Calculated properties

According to DFT-PBEsol, Cu₃S₄Zn (space group P4̄3m) has a volume of 17.5 A^3/atom.
According to DFT-HSE06, a neutral Ag interstitial in Ca2AgN (space group Cmcm) (32-atom cell, from the pure elements) (remark: doubtful: it includes the strain energy of another functional's geometry) has an energy of formation of 0.58 eV.
According to mBEEF, the (010) facet of Ba₂CaO₆U (space group P2₁/c) (9.1 Å thick layer) (remark: doubtful: it includes the strain energy of another functional's geometry) has a γ_surf of 1.03 J m⁻².
In experiments on Mg2SiO4 (Imma), the formation enthalpy is -2142 kJ/mol, or -3.1715 eV/atom (β, 298 K). At the WC level, wadsleyite (dimagnesium silicate) (space group Imma) (remark: doubtful: it includes the strain energy of another functional's geometry) shows an E_f of -2.87 eV/atom.
At the DFT-HSE06 level, the (010) facet of LiRb₂S₄V (space group Fddd) (16.3 Å thick layer) shows a nearest-neighbor distance averaged over all atoms of 2.460 angstrom, an extent of the slab's atomic coordinates along the surface normal of 15.42 angstrom and a shortest interatomic contact of 2.113 angstrom.
According to HSEsol, the (010) surface of Cd2HgZn2S5 (space group Cm) (4.0 Å film) has an electron affinity (EA) of 3.52 eV.
According to DFT-r2SCAN, ordered Sr₀.₅Ca₀.₅Si₂ (space group I4̄m2) has an electronic density of states near the Fermi level (within about 0.2 eV) of 0.258 states/eV per atom.
At the DFT-r2SCAN level, Au₃Mn (space group I4/mmm) (remark: without LO-TO splitting) shows an ω_max(Γ) of 161 1/cm.